When the reaction Ru(tmm)(CO)3 → C7H5O3Ru* + H* (by C-H scission, and then H2O leaves to the gas; Ru(tmm)(CO)3 = tricarbonyl(trimethylenemethane)ruthenium) at a full inhibitor layer of acetylacetone (enol) (bound by Hacac + OH* → C5H7O2* + H2O; 2.8 per nm²) on model of the native oxide film on cobalt, wurtzite CoO(0001) with bridging OH at a surface density of 5.7 nm⁻² (1.40 nm² surface unit cell, gas-phase pressure of 10 Pa) is calculated with transition-state theory on rev-vdW-DF2//r2SCAN+rVV10 (remark: not checked against measurements; this method nearly closes the oxide's gap; with estimated vibrations), the decadic logarithm of the rate coefficient in s⁻¹ for reaction out of the adsorbed state at 250 °C is -6.7.
We ran a mean-field microkinetic model on rev-vdW-DF2 (worse than guessing on published processes) on thermal ALD of Ir on Ir(111) using IrCl(CO)3 and N2O (doses: 10 Pa for 2 s then 100 Pa for 10 s, with 5 s purges) (remark: this model missed its lab check; the model has no sink for the precursor's carbon, so any that stays limits growth; rests on which adsorbates are assumed to crowd each other; by-products leave only because the model's crowding weakens their binding; near this end, growth may be false, as it's under a layer whose volatility is assumed) and found that its onset temperature of the ALD window in a scan from 50 to 400 °C is 175 °C.
We ran BEEF-vdW on rescaled rev-vdW-DF2 geometries on substitutional Ag at a top-layer Si site of the Si-terminated tetragonal WSi2(112) surface (remark: the same calculation in rev-vdW-DF2 missed its lab check on pure metals) and found that its E_sub (Ag replacing Si, solid Ag and Si as references) is 0.46 eV and its solute segregation energy (zero at the corresponding site 4.4 Å deep, negative where this site is more stable) is -2.70 eV.
When the reaction N-H* + Zr(NEtMe)4 → N-Zr(NEtMe)3* + HNEtMe (first ligand exchange) on NH2/NH-terminated β-Si3N4(0001) (6.0 NH2 nm⁻², 6.0 NH nm⁻²) (periodic surface cell, 1.50 nm²) is calculated with rev-vdW-DF2//r2SCAN+rVV10 (remark: r2SCAN+rVV10 missed its lab check on barriers; includes a rearrangement after desorption), the overall energy barrier including desorption (largest rise from any state to a later one) is 0.76 eV.
We ran r2SCAN+rVV10 on Te-doped m-HfO2 (P21/c), 12.5 cat% Te (σ = 0, single SQS configuration, Hf28Te4O64) and found that its mean BEC of Te is 5.53 e, its mean BEC of Hf is 5.21 e and its mean BEC of O is -2.62 e.
When an O atom (bonded to 1 Ga and 3 Zn; 3.00 Å from the defect) at an O vacancy holding two H (charge +2; as one H on metal and a hydroxyl; the missing O was bonded to 1 In, 1 Ga and 2 Zn; nearest metals Zn at 1.8 Å, Zn at 2.0 Å, Ga at 2.2 Å, In at 2.9 Å and Zn at 3.3 Å) in a-InGaZnO (In:Ga:Zn = 2:1:2) is calculated with HSE06 on r2SCAN geometries (remark: such values missed their lab check; a learned potential made the glass), the ¹⁷O quadrupole coupling constant (C_Q) is 2.59 MHz.
When Hf(NMe2)4 adsorbed on 4H-SiC(0001), with one H on each top Si atom (coverage 1.02 × 10¹⁴ cm⁻², molecular state) is calculated with r2SCAN+rVV10 (remark: not checked against measurements), the E_ad (negative values indicate attraction to the surface) is -0.59 eV.
When wurtzite Al0.67Sc0.33N with In on 8.33% of the cation sites (stress-free, one quasi-random Al28Sc16In4N48 cell, uniform polarization reversal through the layered hexagonal structure) is calculated with DFT-PBEsol (remark: the same calculation in r2SCAN+rVV10 missed its lab check; real films switch at far lower fields), the intrinsic E_c from the steepest slope of the path (forward) is 10.8 MV/cm and the intrinsic coercive field for backward switching, from the steepest slope of the energy path is 11.1 MV/cm.